Relaxed structures from a DFT study of MgCp2 adsorbed on hydroxylated hexagonal La2O3(0001), with 10.0 OH per nm²

They can include metastable forms and reference structures, such as a clean host or a free molecule. Learned potentials proposed many of the starting structures, and made any amorphous part.

A slab (C10H22La36MgO60), relaxed in r2SCAN+rVV10 with the first 45 atoms held:
129
Lattice="11.7859 0 0 -5.893 10.2069 0 0 0 33" pbc="T T F"
O 1.963 1.134 5
O 5.891 1.134 5
O 9.82 1.134 5
O -0.001 4.536 5
O 3.927 4.536 5
O 7.856 4.536 5
O -1.966 7.938 5
O 1.963 7.938 5
O 5.891 7.938 5
La -0.001 2.267 5.603
La 3.928 2.267 5.603
La 7.856 2.267 5.603
La -1.965 5.67 5.603
La 1.963 5.67 5.603
La 5.892 5.67 5.603
La -3.93 9.072 5.603
La -0.001 9.072 5.603
La 3.928 9.072 5.603
O 3.926 0 7.106
O 7.855 0 7.106
O 11.784 0 7.106
O 1.962 3.402 7.106
O 5.891 3.402 7.106
O 9.82 3.402 7.106
O -0.002 6.805 7.106
O 3.926 6.805 7.106
O 7.855 6.805 7.106
La 1.96 1.131 8.585
La 5.888 1.131 8.585
La 9.817 1.131 8.585
La -0.005 4.533 8.585
La 3.924 4.533 8.585
La 7.853 4.533 8.585
La -1.969 7.936 8.585
La 1.96 7.936 8.585
La 5.888 7.936 8.585
O -0.004 2.265 9.241
O 3.924 2.265 9.241
O 7.853 2.265 9.241
O -1.968 5.668 9.241
O 1.96 5.668 9.241
O 5.889 5.668 9.241
O -3.933 9.07 9.241
O -0.004 9.07 9.241
O 3.924 9.07 9.241
O 5.902 1.049 11.016
O 1.9 1.186 11.022
O 5.891 7.929 10.956
O 9.893 1.171 11.075
O 3.995 4.576 11.09
O 7.821 4.572 11.091
O -1.947 7.904 11.138
O 1.897 7.869 11.091
O -0.037 4.556 11.258
La 3.927 2.226 11.676
La 7.871 2.228 11.686
La 2.03 5.628 11.743
La 5.901 5.772 11.722
La 3.939 9.047 11.703
La -4.005 9.121 11.737
La 0.003 9.068 11.661
La 0.038 2.253 11.796
La -2.074 5.655 11.817
O 5.712 9.929 13.145
O 5.946 2.799 13.213
O 4.002 7.052 13.241
O 2.527 3.239 13.283
O -4.032 7.353 13.292
O 8.044 0.085 13.352
O 3.687 0.321 13.424
O 9.191 3.161 13.445
H 5.932 3.686 13.666
O -0.124 8.64 14.014
O 1.536 5.857 14.118
O 5.99 5.194 14.229
O -1.818 5.766 14.23
La 9.959 1.12 14.521
O 0.083 2.416 14.47
La 5.829 0.757 14.665
La 3.696 4.762 14.693
La 5.865 7.729 14.735
La 2.198 1.481 14.934
La -2.187 7.986 14.925
La 1.939 7.995 14.957
La 8.052 4.464 15.071
La -0.053 4.648 15.275
O 4.484 2.597 15.617
O 4.075 9.224 15.678
O -4.47 9.487 15.66
O 8.408 2.123 16.195
O 7.823 6.724 16.173
O 2.023 3.708 16.329
O 3.794 6.564 16.259
O -1.765 10.061 16.299
O -0.033 6.97 16.361
O 1.289 9.94 16.446
H 7.941 1.3 16.482
H 4.411 2.581 16.577
H 3.974 9.215 16.635
H -4.216 9.321 16.575
H -0.279 0.676 16.913
O -2.025 4.381 16.961
H 5.63 4.906 17.107
H 7.673 6.459 17.09
H 2.363 3.807 17.223
H 3.871 6.535 17.217
H 0.699 9.685 17.162
H -1.628 10.159 17.245
H -0.037 7.088 17.316
H -2.11 5.182 17.489
H 5.939 2.276 17.688
C -0.651 1.127 17.824
C 6.256 4.478 17.883
Mg 9.227 2.742 17.97
H 0.587 2.961 18.015
C 6.392 3.116 18.195
C -0.156 2.302 18.435
H 3.716 9.851 18.551
C 10.173 0.556 18.701
C 7.047 5.213 18.805
H 7.088 6.293 18.904
C 7.284 2.995 19.285
C -0.812 2.466 19.674
C 7.687 4.306 19.659
C 10.087 1.378 19.843
H 7.466 2.091 19.847
H -0.649 3.267 20.381
H 8.314 4.558 20.503
H 9.453 1.207 20.699

A slab (C10H22La36MgO60), relaxed in r2SCAN+rVV10 with the first 45 atoms held:
129
Lattice="11.7859 0 0 -5.893 10.2069 0 0 0 33" pbc="T T F"
O 1.963 1.134 5
O 5.891 1.134 5
O 9.82 1.134 5
O -0.001 4.536 5
O 3.927 4.536 5
O 7.856 4.536 5
O -1.966 7.938 5
O 1.963 7.938 5
O 5.891 7.938 5
La -0.001 2.267 5.603
La 3.928 2.267 5.603
La 7.856 2.267 5.603
La -1.965 5.67 5.603
La 1.963 5.67 5.603
La 5.892 5.67 5.603
La -3.93 9.072 5.603
La -0.001 9.072 5.603
La 3.928 9.072 5.603
O 3.926 0 7.106
O 7.855 0 7.106
O 11.784 0 7.106
O 1.962 3.402 7.106
O 5.891 3.402 7.106
O 9.82 3.402 7.106
O -0.002 6.805 7.106
O 3.926 6.805 7.106
O 7.855 6.805 7.106
La 1.96 1.131 8.585
La 5.888 1.131 8.585
La 9.817 1.131 8.585
La -0.005 4.533 8.585
La 3.924 4.533 8.585
La 7.853 4.533 8.585
La -1.969 7.936 8.585
La 1.96 7.936 8.585
La 5.888 7.936 8.585
O -0.004 2.265 9.241
O 3.924 2.265 9.241
O 7.853 2.265 9.241
O -1.968 5.668 9.241
O 1.96 5.668 9.241
O 5.889 5.668 9.241
O -3.933 9.07 9.241
O -0.004 9.07 9.241
O 3.924 9.07 9.241
O 5.871 1.053 11.013
O 9.888 1.177 11.027
O 5.885 7.938 10.957
O 1.885 1.171 11.059
O 3.955 4.567 11.098
O 7.778 4.565 11.099
O -1.902 7.874 11.09
O 1.942 7.915 11.134
O 0.028 4.548 11.266
La 3.899 2.224 11.695
La 7.855 2.213 11.685
La -2.043 5.63 11.727
La 5.877 5.778 11.721
La -3.943 9.056 11.716
La -0.011 9.078 11.66
La 3.993 9.118 11.733
La -0.034 2.241 11.817
La 2.057 5.662 11.782
O 5.832 2.777 13.217
O -4.032 7.044 13.234
O -5.666 9.915 13.199
O 9.297 3.23 13.272
O 4.036 7.339 13.292
O 3.688 0.109 13.366
O 8.111 0.289 13.412
O 2.558 3.138 13.469
H 5.83 3.66 13.674
O 0.081 8.678 14.01
O -1.572 5.866 14.086
O 5.781 5.189 14.223
O 1.785 5.791 14.174
O -0.069 2.355 14.491
La 1.879 1.121 14.618
La 5.91 0.752 14.724
La 8.07 4.753 14.661
La 5.919 7.75 14.725
La 9.582 1.46 14.935
La 2.158 8.011 14.889
La 3.69 4.55 15.023
La -1.939 7.976 14.983
La 0.014 4.623 15.179
O 7.343 2.566 15.561
O 4.453 9.484 15.681
O -4.054 9.207 15.752
O 3.537 2.294 16.241
O 3.95 6.738 16.182
O -2.032 3.731 16.307
O 7.948 6.537 16.263
O 0.082 6.908 16.316
O 1.758 10.016 16.3
H 7.406 2.535 16.521
O -1.15 9.762 16.491
H 4.116 9.331 16.572
H -4.092 9.01 16.693
H 4.344 2.219 16.794
H 0.331 0.601 16.892
O 1.891 4.399 16.902
H 4.093 0.047 17.004
H 4.052 6.558 17.121
H 1.17 9.917 17.058
H 9.431 3.859 17.203
H 6.38 4.57 17.237
H 7.913 6.456 17.22
H -0.007 7.332 17.175
H 1.753 5.246 17.34
C 0.688 1.096 17.785
H 6.437 1.912 17.932
C 5.724 4.054 17.928
H -0.683 2.833 17.956
Mg 2.447 2.812 17.954
C 5.743 2.675 18.262
C 0.095 2.226 18.393
H -3.601 9.92 18.546
C 1.668 0.587 18.685
C 4.706 4.661 18.677
H 4.483 5.718 18.735
C 4.732 2.439 19.208
C 4.073 3.67 19.464
C 0.711 2.429 19.645
H 4.541 1.495 19.698
C 1.67 1.408 19.83
H 3.348 3.852 20.247
H 0.476 3.215 20.349
H 2.312 1.292 20.691

A slab (C10H22La36MgO60), relaxed in r2SCAN+rVV10 with the first 45 atoms held:
129
Lattice="11.7859 0 0 -5.893 10.2069 0 0 0 33" pbc="T T F"
O 1.963 1.134 5
O 5.891 1.134 5
O 9.82 1.134 5
O -0.001 4.536 5
O 3.927 4.536 5
O 7.856 4.536 5
O -1.966 7.938 5
O 1.963 7.938 5
O 5.891 7.938 5
La -0.001 2.267 5.603
La 3.928 2.267 5.603
La 7.856 2.267 5.603
La -1.965 5.67 5.603
La 1.963 5.67 5.603
La 5.892 5.67 5.603
La -3.93 9.072 5.603
La -0.001 9.072 5.603
La 3.928 9.072 5.603
O 3.926 0 7.106
O 7.855 0 7.106
O 11.784 0 7.106
O 1.962 3.402 7.106
O 5.891 3.402 7.106
O 9.82 3.402 7.106
O -0.002 6.805 7.106
O 3.926 6.805 7.106
O 7.855 6.805 7.106
La 1.96 1.131 8.585
La 5.888 1.131 8.585
La 9.817 1.131 8.585
La -0.005 4.533 8.585
La 3.924 4.533 8.585
La 7.853 4.533 8.585
La -1.969 7.936 8.585
La 1.96 7.936 8.585
La 5.888 7.936 8.585
O -0.004 2.265 9.241
O 3.924 2.265 9.241
O 7.853 2.265 9.241
O -1.968 5.668 9.241
O 1.96 5.668 9.241
O 5.889 5.668 9.241
O -3.933 9.07 9.241
O -0.004 9.07 9.241
O 3.924 9.07 9.241
O 5.906 1.055 11.024
O 1.9 1.179 11.038
O 5.889 7.93 10.953
O 9.889 1.159 11.052
O 4.002 4.563 11.073
O 7.818 4.565 11.101
O -1.954 7.926 11.133
O 1.889 7.873 11.098
O -0.024 4.56 11.271
La 3.926 2.227 11.691
La 7.886 2.22 11.687
La 2.055 5.629 11.745
La 5.895 5.771 11.722
La 3.934 9.047 11.712
La -4.017 9.114 11.742
La 0 9.076 11.664
La 0.016 2.25 11.793
La -2.066 5.669 11.775
O 5.979 2.803 13.235
O 4.008 7.043 13.236
O 5.675 9.885 13.176
O 2.565 3.265 13.318
O -4.058 7.297 13.268
O 8.081 0.106 13.379
O 9.284 3.167 13.402
O 3.694 0.338 13.453
H 5.91 3.689 13.686
O -0.11 8.679 14.023
O 1.554 5.885 14.1
O 5.962 5.189 14.249
O -1.81 5.815 14.167
O 0.104 2.369 14.37
La 9.966 1.117 14.587
La 5.838 0.789 14.698
La 5.856 7.719 14.723
La 3.686 4.765 14.775
La 8.079 4.511 14.935
La -2.17 8.011 14.926
La 2.189 1.491 14.962
La 1.93 8.006 14.96
La -0.046 4.618 15.135
O -4.367 9.418 15.59
O 4.497 2.606 15.694
O 4.067 9.206 15.691
O 8.28 2.215 16.126
O 7.829 6.673 16.182
O 1.982 3.769 16.298
O 3.816 6.605 16.301
O -0.084 6.942 16.325
O -1.725 10.053 16.341
H 7.872 1.376 16.454
H -4.177 9.307 16.529
O 1.323 9.958 16.468
H 3.968 9.062 16.637
H 4.392 2.578 16.652
O -1.941 4.37 16.845
H 11.554 0.1 16.897
H 7.706 6.483 17.117
H 1.794 3.567 17.222
H 0.703 9.718 17.163
H 5.971 4.573 17.262
H -1.873 5.231 17.272
H 3.822 6.47 17.253
H -0.024 7.038 17.281
H -1.623 10.132 17.293
C -0.273 0.858 17.662
H 1.865 1.456 17.855
Mg 8.939 2.988 17.911
H 5.933 1.989 18.033
C 6.531 4.139 18.084
C 0.828 1.569 18.166
H 9.447 0.634 18.468
C 10.383 1.188 18.457
C 6.485 2.791 18.505
C 7.398 4.832 18.962
H 7.611 5.894 18.967
C 0.397 2.37 19.239
C -0.972 2.124 19.439
C 7.331 2.645 19.625
H 1.016 3.017 19.846
C 7.899 3.916 19.907
H 7.485 1.74 20.197
H 10.228 2.493 20.269
H 8.55 4.155 20.735

A slab (C10H22La36MgO60), relaxed in r2SCAN+rVV10 with the first 45 atoms held:
129
Lattice="11.7859 0 0 -5.893 10.2069 0 0 0 33" pbc="T T F"
O 1.963 1.134 5
O 5.891 1.134 5
O 9.82 1.134 5
O -0.001 4.536 5
O 3.927 4.536 5
O 7.856 4.536 5
O -1.966 7.938 5
O 1.963 7.938 5
O 5.891 7.938 5
La -0.001 2.267 5.603
La 3.928 2.267 5.603
La 7.856 2.267 5.603
La -1.965 5.67 5.603
La 1.963 5.67 5.603
La 5.892 5.67 5.603
La -3.93 9.072 5.603
La -0.001 9.072 5.603
La 3.928 9.072 5.603
O 3.926 0 7.106
O 7.855 0 7.106
O 11.784 0 7.106
O 1.962 3.402 7.106
O 5.891 3.402 7.106
O 9.82 3.402 7.106
O -0.002 6.805 7.106
O 3.926 6.805 7.106
O 7.855 6.805 7.106
La 1.96 1.131 8.585
La 5.888 1.131 8.585
La 9.817 1.131 8.585
La -0.005 4.533 8.585
La 3.924 4.533 8.585
La 7.853 4.533 8.585
La -1.969 7.936 8.585
La 1.96 7.936 8.585
La 5.888 7.936 8.585
O -0.004 2.265 9.241
O 3.924 2.265 9.241
O 7.853 2.265 9.241
O -1.968 5.668 9.241
O 1.96 5.668 9.241
O 5.889 5.668 9.241
O -3.933 9.07 9.241
O -0.004 9.07 9.241
O 3.924 9.07 9.241
O 5.887 1.052 11.015
O 1.887 1.172 11.046
O 9.895 1.176 11.049
O 5.881 7.938 10.956
O 3.983 4.565 11.105
O 7.778 4.561 11.094
O -1.923 7.891 11.134
O 1.927 7.904 11.139
O 0.005 4.543 11.229
La -0.007 9.079 11.643
La 3.906 2.217 11.692
La 7.871 2.218 11.697
La -2.049 5.617 11.721
La 2.04 5.633 11.739
La 5.888 5.79 11.736
La -3.986 9.094 11.748
La 0 2.248 11.837
La 3.986 9.111 11.754
O 5.886 2.736 13.229
O 2.509 3.201 13.341
O 9.257 3.242 13.319
O -4.047 7.195 13.289
O 4.027 7.269 13.318
O 5.94 9.816 13.258
O 3.581 0.151 13.443
O 8.206 0.226 13.494
H 5.881 3.605 13.702
O -1.622 5.869 14.05
O 0.029 8.741 13.989
O 1.675 5.846 14.102
O 5.856 5.205 14.216
O -0.023 2.329 14.392
La 5.876 7.854 14.748
La 5.905 0.81 14.839
La 2.06 1.368 14.839
La 8.078 4.75 14.794
La -2.01 7.997 14.798
La 2.054 7.992 14.846
La 9.686 1.459 14.892
La 3.689 4.677 14.855
La -0.006 4.631 15.192
O 4.309 2.442 15.705
O 7.474 2.497 15.713
O -3.872 6.832 16.1
O 3.84 6.697 16.174
O 0.01 6.96 16.228
O 4.41 9.522 16.173
O -2.014 3.921 16.318
O -4.667 9.666 16.287
O 1.935 3.602 16.352
O -1.775 9.883 16.363
O 1.639 9.865 16.431
H 4.092 2.358 16.639
H 3.529 9.485 16.588
H 7.632 2.468 16.664
H -3.807 9.449 16.676
H -0.094 1.719 16.863
H -3.965 6.943 17.052
H 3.983 6.956 17.089
H -2.012 3.545 17.212
H -0.03 7.102 17.178
H 1.754 3.534 17.296
H 1.335 9.763 17.337
H -1.567 9.867 17.302
H 9.123 1.113 17.696
Mg 5.717 9.701 17.739
C -0.498 1.769 17.871
H 5.917 6.464 18.112
C 9.909 1.625 18.241
C 5.912 7.382 18.685
C 0.15 2.449 18.937
H -3.7 7.856 18.916
H 1.204 2.69 18.998
H 3.74 7.691 19.129
C 7.051 8.104 19.116
C 4.766 8.024 19.223
C 9.752 2.183 19.516
C -0.788 2.682 19.944
C -5.175 9.19 19.906
C 5.2 9.136 19.98
H 8.84 2.174 20.098
H -4.55 9.927 20.387
H 4.572 9.839 20.504
H -0.586 3.133 20.905

A slab (C10H22La36MgO60), relaxed in r2SCAN+rVV10 with the first 45 atoms held:
129
Lattice="11.7859 0 0 -5.893 10.2069 0 0 0 33" pbc="T T F"
O 1.963 1.134 5
O 5.891 1.134 5
O 9.82 1.134 5
O -0.001 4.536 5
O 3.927 4.536 5
O 7.856 4.536 5
O -1.966 7.938 5
O 1.963 7.938 5
O 5.891 7.938 5
La -0.001 2.267 5.603
La 3.928 2.267 5.603
La 7.856 2.267 5.603
La -1.965 5.67 5.603
La 1.963 5.67 5.603
La 5.892 5.67 5.603
La -3.93 9.072 5.603
La -0.001 9.072 5.603
La 3.928 9.072 5.603
O 3.926 0 7.106
O 7.855 0 7.106
O 11.784 0 7.106
O 1.962 3.402 7.106
O 5.891 3.402 7.106
O 9.82 3.402 7.106
O -0.002 6.805 7.106
O 3.926 6.805 7.106
O 7.855 6.805 7.106
La 1.96 1.131 8.585
La 5.888 1.131 8.585
La 9.817 1.131 8.585
La -0.005 4.533 8.585
La 3.924 4.533 8.585
La 7.853 4.533 8.585
La -1.969 7.936 8.585
La 1.96 7.936 8.585
La 5.888 7.936 8.585
O -0.004 2.265 9.241
O 3.924 2.265 9.241
O 7.853 2.265 9.241
O -1.968 5.668 9.241
O 1.96 5.668 9.241
O 5.889 5.668 9.241
O -3.933 9.07 9.241
O -0.004 9.07 9.241
O 3.924 9.07 9.241
O 5.902 1.05 11.016
O 1.9 1.187 11.023
O 5.89 7.929 10.956
O 9.892 1.171 11.074
O 3.994 4.576 11.089
O 7.821 4.573 11.091
O -1.947 7.906 11.137
O 1.897 7.869 11.091
O -0.036 4.556 11.258
La 3.927 2.227 11.676
La 7.871 2.229 11.686
La 2.03 5.629 11.745
La 5.9 5.772 11.722
La 3.938 9.048 11.703
La -4.006 9.122 11.736
La 0.003 9.069 11.661
La 0.036 2.253 11.796
La -2.073 5.656 11.816
O 5.711 9.93 13.145
O 5.946 2.8 13.214
O 3.998 7.053 13.241
O 2.532 3.24 13.287
O -4.034 7.351 13.287
O 8.044 0.089 13.353
O 3.688 0.322 13.424
O 9.191 3.163 13.445
H 5.929 3.687 13.665
O -0.122 8.642 14.012
O 1.535 5.855 14.123
O 5.986 5.196 14.228
O -1.817 5.768 14.228
La 9.958 1.124 14.523
O 0.083 2.418 14.469
La 5.83 0.759 14.665
La 3.695 4.762 14.7
La 5.864 7.733 14.732
La 2.198 1.482 14.935
La -2.186 7.989 14.921
La 1.939 7.996 14.957
La 8.049 4.469 15.066
La -0.056 4.65 15.279
O 4.49 2.599 15.626
O 4.075 9.227 15.675
O -4.475 9.493 15.66
O 8.395 2.125 16.194
O 7.825 6.731 16.163
O 2.018 3.703 16.334
O 3.788 6.572 16.262
O -1.768 10.062 16.298
O -0.037 6.973 16.361
O 1.285 9.939 16.447
H 7.936 1.298 16.48
H 4.419 2.579 16.587
H 3.981 9.204 16.632
H -4.216 9.321 16.573
H -0.284 0.693 16.911
O -2.039 4.389 16.963
H 5.619 4.931 17.084
H 7.671 6.466 17.081
H 2.358 3.799 17.228
H 3.871 6.53 17.219
H 0.692 9.68 17.158
H -1.631 10.159 17.244
H -0.042 7.09 17.315
H -2.126 5.191 17.489
H 5.978 2.32 17.706
C 11.118 1.136 17.822
C 6.245 4.53 17.873
Mg 9.21 2.751 17.968
H 0.567 2.969 18.045
C 6.412 3.176 18.204
C -0.181 2.305 18.45
H 3.692 9.853 18.517
C 10.148 0.555 18.682
C 7.008 5.297 18.794
H 7.021 6.378 18.878
C 7.296 3.092 19.305
C -0.85 2.456 19.683
C 7.661 4.417 19.666
C 10.049 1.365 19.831
H 7.484 2.203 19.889
H -0.695 3.25 20.399
H 8.276 4.695 20.511
H 9.408 1.183 20.68

A slab (C10H22La36MgO60), relaxed in r2SCAN+rVV10 with the first 45 atoms held:
129
Lattice="11.7859 0 0 -5.893 10.2069 0 0 0 33" pbc="T T F"
O 1.963 1.134 5
O 5.891 1.134 5
O 9.82 1.134 5
O -0.001 4.536 5
O 3.927 4.536 5
O 7.856 4.536 5
O -1.966 7.938 5
O 1.963 7.938 5
O 5.891 7.938 5
La -0.001 2.267 5.603
La 3.928 2.267 5.603
La 7.856 2.267 5.603
La -1.965 5.67 5.603
La 1.963 5.67 5.603
La 5.892 5.67 5.603
La -3.93 9.072 5.603
La -0.001 9.072 5.603
La 3.928 9.072 5.603
O 3.926 0 7.106
O 7.855 0 7.106
O 11.784 0 7.106
O 1.962 3.402 7.106
O 5.891 3.402 7.106
O 9.82 3.402 7.106
O -0.002 6.805 7.106
O 3.926 6.805 7.106
O 7.855 6.805 7.106
La 1.96 1.131 8.585
La 5.888 1.131 8.585
La 9.817 1.131 8.585
La -0.005 4.533 8.585
La 3.924 4.533 8.585
La 7.853 4.533 8.585
La -1.969 7.936 8.585
La 1.96 7.936 8.585
La 5.888 7.936 8.585
O -0.004 2.265 9.241
O 3.924 2.265 9.241
O 7.853 2.265 9.241
O -1.968 5.668 9.241
O 1.96 5.668 9.241
O 5.889 5.668 9.241
O -3.933 9.07 9.241
O -0.004 9.07 9.241
O 3.924 9.07 9.241
O 5.902 1.05 11.016
O 1.901 1.188 11.023
O 5.89 7.929 10.956
O 9.892 1.172 11.074
O 3.994 4.576 11.089
O 7.821 4.573 11.091
O -1.946 7.906 11.137
O 1.897 7.869 11.091
O -0.035 4.556 11.26
La 3.928 2.227 11.676
La 7.871 2.229 11.687
La 2.032 5.629 11.746
La 5.9 5.772 11.722
La 3.939 9.048 11.704
La -4.005 9.122 11.735
La 0.003 9.069 11.66
La 0.037 2.253 11.795
La -2.073 5.656 11.816
O 5.711 9.93 13.143
O 5.945 2.801 13.215
O 4 7.052 13.241
O 2.539 3.24 13.292
O -4.032 7.35 13.285
O 8.046 0.09 13.353
O 3.691 0.322 13.426
O 9.19 3.162 13.447
H 5.931 3.688 13.666
O -0.119 8.641 14.011
O 1.538 5.854 14.125
O 5.989 5.197 14.229
O -1.815 5.767 14.228
La 9.959 1.124 14.524
O 0.085 2.418 14.467
La 5.832 0.759 14.664
La 3.698 4.761 14.705
La 5.867 7.733 14.73
La 2.202 1.483 14.937
La -2.183 7.989 14.919
La 1.941 7.995 14.958
La 8.05 4.47 15.069
La -0.054 4.65 15.279
O 4.5 2.601 15.636
O 4.078 9.227 15.672
O -4.475 9.494 15.659
O 8.396 2.123 16.197
O 7.831 6.734 16.159
O 2.018 3.699 16.336
O 3.787 6.574 16.264
O -1.767 10.06 16.297
O -0.035 6.973 16.36
O 1.286 9.939 16.447
H 7.937 1.295 16.482
H 4.43 2.575 16.597
H 3.99 9.2 16.63
H -4.214 9.32 16.571
H -0.27 0.708 16.906
O -2.035 4.39 16.965
H 5.615 4.939 17.086
H 7.676 6.471 17.078
H 2.357 3.793 17.231
H 3.872 6.535 17.221
H 0.691 9.675 17.156
H -1.629 10.156 17.244
H -0.042 7.088 17.314
H -2.127 5.189 17.495
H 6.018 2.345 17.736
C 11.125 1.139 17.819
C 6.249 4.559 17.879
Mg 9.217 2.749 17.967
H 0.566 2.973 18.074
C 6.442 3.212 18.222
C -0.182 2.301 18.466
H 3.698 9.843 18.487
C 10.151 0.544 18.666
C 6.997 5.351 18.791
H 6.988 6.433 18.863
C 7.331 3.158 19.323
C -0.86 2.435 19.696
C 7.668 4.494 19.67
C 10.042 1.339 19.824
H 7.529 2.281 19.923
H -0.713 3.221 20.423
H 8.28 4.793 20.51
H 9.395 1.143 20.667
